Calculated properties

In5GaAs2Sb4(100) surface (space group C2), 6.7 Å slab / DFT-LDA / E_vac − E_CBM: 4.61 eV
Bi2Sb2S3Te3 (space group P2/m), sheet, 2 layers thick / DFT-LDA / E_vac − E_CBM: 4.94 eV
GaAlAsSb(100) surface (space group Pmm2), 10.5 Å slab / HSE06 hybrid DFT / E_vac − E_CBM: 4.13 eV
LaH2I (space group R-3m), sheet, 2 layers / rVV10 / E_vac − E_CBM: 3.99 eV
Cs2Cd2OSe2(010) surface (space group C2/m), 6.5 Å slab / r2SCAN+D4 / E_vac − E_CBM: 2.44 eV
MgZn2SSe2(010) surface (space group Imm2), 10.0 Å slab / GGA-PBEsol / E_vac − E_CBM: 3.82 eV
BaIrAlO6(11-20) surface (space group P312), 10.1 Å slab / HSEsol / E_vac − E_CBM: 5.68 eV
ordered Ba0.8Ca0.2Te, (11-20) film, approx. thickness: 10 Å, orientation: {110} (parent cubic basis), substitution: Pb for outermost Ba / GGA-PBEsol / E_vac − E_CBM: 4.21 eV
rhombohedral BaBiO3 (space group R-3), (11-20) surface, 6.2 Å film / GGA-PBEsol / E_vac − E_CBM: 4.43 eV
FeNb2O6 (space group C2/m), (001) surface, 6.0 Å film / LDA+U / E_vac − E_CBM: 2.98 eV
BaSiTe3(010) surface (space group P-1), 7.7 Å slab / HSE12 / E_vac − E_CBM: 3.54 eV
ordered Cd0.5Hg0.5Te(110) surface (space group I-42d), 6.9 Å slab / HSE06 hybrid DFT / E_vac − E_CBM: 3.74 eV
PbSn4Se5 (space group C2/m), (100) surface, 6.1 Å film / r2SCAN meta-GGA (remark: doubtful: the cells may differ in a second way, such as a distortion that only some of them made, so their differences needn't come from the stated change) / E_vac − E_CBM: 4.09 eV
TlAlPo2(101) surface (space group I4/mcm), 10.7 Å slab / r2SCAN meta-GGA / E_vac − E_CBM: 3.62 eV
yttrium(III) selenide(010) surface (space group C2/c), 6.0 Å slab / GGA-PBEsol / E_vac − E_CBM: 3.24 eV
tin sesquiselenide(0001) surface (space group R-3c), 13.0 Å slab / vdW-DF-cx / E_vac − E_CBM: 4.51 eV